BaSb<sub>2</sub>AlGaO<sub>7</sub> [R3] was studied in DFT-LDA, where its mean electron mass equals 0.91 m_e.
Within r²SCAN+SOC, Tl<sub>2</sub>PdClBr<sub>3</sub> [Amm2] is found to have a mean electron mass of 0.78 m_e.
K<sub>2</sub>AuI<sub>5</sub> [C2/m] was studied in r²SCAN (remark: doubtful), where its mean electron mass equals 0.15 m_e.
Ba<sub>3</sub>Sr<sub>3</sub>Bi<sub>2</sub>SbCl<sub>3</sub> [Cm] was studied in HISS (remark: doubtful), where its mean electron mass equals 0.29 m_e.
Within MVS, KAlSeS [C2] is found to have a mean electron mass of 0.34 m_e.
A 2D form of Sb<sub>2</sub>SeTe<sub>2</sub> [C2/m] (2 layers) was studied in r²SCAN+D3(BJ), where its mean electron mass equals 0.12 m_e.
Cs<sub>2</sub>Rb<sub>2</sub>HgBi<sub>2</sub> [R-3m] was studied in r²SCAN+SOC, where its mean electron mass equals 0.26 m_e.
Within r²SCAN+D4, CdSbO2F [P21/m] is found to have a mean electron mass of 1.15 m_e.
Within HSE, Zn2Ge2Sb3P [C2] (remark: doubtful) is found to have a mean electron mass of 0.05 m_e.
A 2D form of In<sub>5</sub>GaSe<sub>3</sub>S<sub>3</sub> [Cm] (2 layers) was studied in optPBE-vdW, where its mean electron mass equals 0.19 m_e.
Within mBEEF, Y<sub>3</sub>Al<sub>3</sub>In<sub>2</sub>N<sub>8</sub> [P2/m] is found to have a mean electron mass of 0.23 m_e.
CsRb<sub>3</sub>OBr<sub>2</sub> [Immm] was studied in GGA-PBEsol (remark: doubtful: the gap is so narrow that the bands may be inverted), where its mean electron mass equals 0.37 m_e.
SeS<sub>3</sub> [P1] was studied in rev-vdW-DF2, where its mean electron mass equals 0.31 m_e.
Within GGA-PBEsol, Cu<sub>2</sub>HfSSe<sub>2</sub> [C2/m] is found to have a mean electron mass of 0.98 m_e.
K2RbTlCd2Si2S8 [P222] was studied in HSE, where its mean electron mass equals 0.48 m_e.
Within GGA-PBEsol, wakefieldite (yttrium orthovanadate) is found to have a mean electron mass of 1.11 m_e.